Calculations on C2MnO6 (R-3) with r²SCAN (remark: doubtful) yield an electron effective mass of 4.78 mₑ.
With r2SCAN+SOC, we obtain for AgAuK2SSe (Cm) an electron effective mass of 0.25 mₑ.
Calculations on ordered PbS0.2Te0.4Se0.4 (Imm2) with r²SCAN (remark: doubtful) yield an electron effective mass of 0.16 mₑ.
Calculations on BaBr3Rb (Pmmn) with r2SCAN+rVV10 yield an electron effective mass of 0.61 mₑ.
With PBEsol, we obtain for CsKNa2Te2 (P21/m) an electron effective mass of 0.22 mₑ.
With PBEsol, we obtain for ordered Na0.5Li0.5Ta0.25Nb0.75Te2 (Cm) (remark: doubtful) an electron effective mass of 0.46 mₑ.
With PBEsol, we obtain for Al8FeRu3Ti4 (P-43m) (remark: doubtful) an electron effective mass of 2.87 mₑ.
Calculations on MgGa2GeN4 (Pmm2) with PBEsol yield an electron effective mass of 0.18 mₑ.